(100)-oriented HfF4 surface, reaction Hf* + 4 F* + 4 HBr(g) → Hf vacancy + HfBr4(g) + 4 HF(g) at a top Hf atom (originally bonded to 6 F), 1.52 nm² cell
functional: rev-vdW-DF2//r2SCAN+rVV10
remark: r2SCAN+rVV10 missed its lab check on which materials etch
overall reaction energy per atom removed: 3.56 eV

zincblende GeSi, N interstitial defect (N_i), an ordered alloy, in the lowest form on its migration path
functional: HSE
remark: not checked against measurements
relaxation volume (charge -1, Fermi level at the valence band top): 6.9 Å³
relaxation volume (charge -1, Fermi level at the conduction band bottom): 9.7 Å³

TiF4 adsorbed on the clean W(110) surface, coverage 0.88 per nm², intact
functional: r2SCAN+rVV10
remark: this method missed its lab check
adsorption energy (negative if bound): -2.31 eV

low-density a-InGaZnO4 model with ρ = 4.75 g·cm⁻³, O atom (bonded to 1 In, 1 Ga and 1 Zn; 2.93 Å from the defect) at interstitial H (charge -1; as H on metal; nearest metals Ga at 1.6 Å, Zn at 2.4 Å, Ga at 3.3 Å, Zn at 3.4 Å and Zn at 3.5 Å)
functional: HSE06 on r2SCAN geometries
remark: such values missed their lab check; a learned potential made the glass; usually not the lowest form at this charge
quadrupole coupling C_Q of ¹⁷O: 4.42 MHz

wurtzite-structure Al0.75Sc0.25N with 8.33% of its cation sites occupied by Ga, (0001) film at +2% biaxial strain, one quasi-random Al32Sc12Ga4N48 cell, single domain
functional: GGA-PBEsol
remark: the same calculation in r2SCAN+rVV10 missed its lab check
piezoelectric constant d33,f of a clamped film (along its normal): 15.90 pm/V

gas-phase reaction Fe(CO)4 → Fe(CO)3 + CO
functional: r2SCAN-D4//PBE0-D3(BJ)
remark: this method missed its lab check; a ground state's spin is unsure
bond dissociation enthalpy at 298 K: 164.9 kJ/mol

hydroxylated monoclinic HfO2(-111), with 2.3 terminal OH and 2.3 bridging OH per nm², band of the O-H stretch of OH bonded to two Hf (one mode per cell) at the reacting site after the step O-H* + HfCl4 → O-HfCl3* + HCl, 1.3 nm² cell
functional: r2SCAN+rVV10
remark: not checked against measurements; the product may have lower forms
infrared intensity (per cell, field normal to the surface): 1.9 km/mol

a Si dangling bond (backed by three Si) near the interface of HfO2 on Si(001), 0.6 Å into the Si from interface 1, the upper (001) face of Si against HfO2, total charge 0, reaction: Si-H → bare Si + H in a nearby bond
functional: r²SCAN
remark: one path at one site in one model; the same calculation in HSE06 missed its lab check
forward barrier: 2.29 eV

free-standing 2H-WS2 monolayer with an adsorbed Li atom
functional: HSE
remark: a carrier spreads over the cell; such sites, shapes and spins missed their lab check
net spin moment (charge 0): 1 μB
distance from the Li atom to its nearest neighbour, S (charge 0): 2.37 Å
height of the Li atom above the sheet's outer atomic plane (charge 0): 1.46 Å
Bader charge of the Li atom (charge 0): 0.90 e

wurtzite AlN (P63mc, no. 186), Mg replacing Al next to O replacing N (Mg_Al–O_N), in its lowest form at each charge
functional: r²SCAN
remark: not checked against measurements
lowest principal value of the elastic dipole (positive if it expands the crystal) (charge 0): 2.6 eV
middle principal value of the elastic dipole (positive if it expands the crystal) (charge 0): 4.4 eV
highest principal value of the elastic dipole (positive if it expands the crystal) (charge 0): 5.2 eV

unsupported (110) nanosheet comprising 12 cationic layers of orthorhombic Pca21-ZrO2, polar axis c, bare
functional: r2SCAN+rVV10
remark: not checked against measurements
spacing between cation layers 1 and 2 (counted from the surface, mean of both faces): 1.329 Å
spacing between cation layers 2 and 3 (counted from the surface, mean of both faces): 2.207 Å
spacing between cation layers 3 and 4 (counted from the surface, mean of both faces): 1.528 Å
spacing between cation layers 4 and 5 (counted from the surface, mean of both faces): 2.088 Å
spacing between cation layers 5 and 6 (counted from the surface, mean of both faces): 1.583 Å
spacing between cation layers 6 and 7 (counted from the surface, mean of both faces): 2.066 Å

Si–Si oxidation in Si(OH)F2–SiH3 (Si cluster model) by CH3COOOH(aq), 3 further explicit waters, etchant at 1 mol/L, multistep oxidation
functional: r2SCAN-D4/SMD//B3LYP-D4
remark: this method missed its lab check
Gibbs energy barrier at 25 °C (largest rise from the reactants or any minimum reached first): 33.8 kJ/mol
log10 of the Eyring rate per bond in s⁻¹ (25 °C, 1 mol/L of etchant): 6.9